## Sr3IrO6 in R-3c, (01-12) surface
DFT (r2SCAN) results
surface energy: 0.8 J/m²

## HfLuLaCaO6 in Pc, (100) slab
DFT (r2SCAN) results
surface energy: 1.3 J/m²

## Mo2Nb3RbO14 in Imm2, (301) slab
DFT (r2SCAN) results
remark: may be polar
surface energy: 0.8 J/m²

## RuTiBiO6 in P312, (11-22) slab
DFT (r2SCAN) results
surface energy: 0.7 J/m²

## CuNi6Ge in Fm-3m, (331) slab
DFT (r2SCAN) results
surface energy: 2.1 J/m²

## OsTeS in P213, (111) slab
DFT (r2SCAN) results
remark: may be polar
surface energy: 1.4 J/m²

## Fe3ScSi2 in P6/mmm, (20-21) slab
DFT (r2SCAN) results
surface energy: 2.1 J/m²

## Rh3Al in I4/mmm, (111) surface
DFT (r2SCAN) results
surface energy: 2.2 J/m²

## PtCu2Zn in P4/mmm, (001) surface
r²SCAN+rVV10 results
surface energy: 2.1 J/m²

## BiAuBa in P63/mmc, (11-24) slab
r²SCAN+rVV10 results
surface energy: 0.7 J/m²

## Ir4Si3As2Te3 in P1, (100) slab
r²SCAN+rVV10 results
remark: may be polar
surface energy: 1.4 J/m²

## Sr2CoSb2 in I-42d, (001) surface
r²SCAN+rVV10 results
remark: may be polar
surface energy: 0.8 J/m²

## Al3BC3 in Imm2, (301) surface
DFT (r2SCAN) results
remark: perhaps lowered by a distortion
surface energy: 1.3 J/m²

## Bi8W44Zr8K5 in P4/mmm, (001) slab
r²SCAN+rVV10 results
surface energy: 0.1 J/m²

## YHfN2 in P4/mmm, (001) surface
DFT (r2SCAN) results
surface energy: 1.3 J/m²

## In4Sc6Ag5Li5O20 in C2/m, (110) slab
DFT (r2SCAN) results
surface energy: 1.2 J/m²

## WRh2O6 in P-31m, (2-1-12) slab
DFT (PBEsol) results
surface energy: 1.6 J/m²

## Al2BaTe4 in Cccm, (001) slab
r²SCAN+rVV10 results
surface energy: 0.5 J/m²

## TaAuCu2Te4 in P-42m, (001) slab
r²SCAN+rVV10 results
remark: may be polar
surface energy: 0.6 J/m²

## GdSb8B7F64 in Cm, (001) slab
r²SCAN+rVV10 results
surface energy: 0.1 J/m²

## TaThN3 in Pm-3m, (210) slab
DFT (r2SCAN) results
remark: perhaps lowered by a distortion
surface energy: 0.8 J/m²

## LaDyO2Cl2 in P4/nmm, (104) surface
r²SCAN+rVV10 results
surface energy: 0.9 J/m²

## GaCo3FeTi2Ge in Cmme, (111) slab
DFT (r2SCAN) results
surface energy: 2.2 J/m²

## Mg4TiPd5 in Cmmm, (100) surface
DFT (r2SCAN) results
surface energy: 1.3 J/m²